crystal & case & functional & remark & Zn 2p BE shift vs. mean Zn BE of the defect-free film [eV] \\
\hline
amorphous Ga-Zn oxide (Ga:Zn = 1:5) & Zn atom (neighbours O at 1.94, 1.94, 2.06, 2.14 and 2.35 Å; nearest metal Zn at 2.95 Å; 2.51 Å from the defect) at interstitial H (charge +1; as a hydroxyl; nearest metals Zn at 2.4 Å, Zn at 2.4 Å, Zn at 2.5 Å, Zn at 2.6 Å and Zn at 2.8 Å) & LAK ΔSCF on r²SCAN geometries & not checked against measurements; a learned potential made the glass; includes a lasting rearrangement of the glass; without the cell's charged background, about 0.2 eV higher per unit of positive charge & -0.42 \\
amorphous Ga-Zn oxide (Ga:Zn = 1:2) & Zn atom (neighbours O at 1.82, 1.84 and 1.97 Å; nearest metal Zn at 2.75 Å; 2.13 Å from the defect) at an O vacancy (charge +2; the missing O was bonded to 2 Ga and 2 Zn; nearest metals Zn at 2.1 Å, Ga at 2.5 Å, Ga at 2.6 Å, Ga at 2.6 Å and Zn at 2.7 Å) & LAK ΔSCF on r²SCAN geometries & not checked against measurements; a learned potential made the glass; without the cell's charged background, about 0.2 eV higher per unit of positive charge & 0.07 \\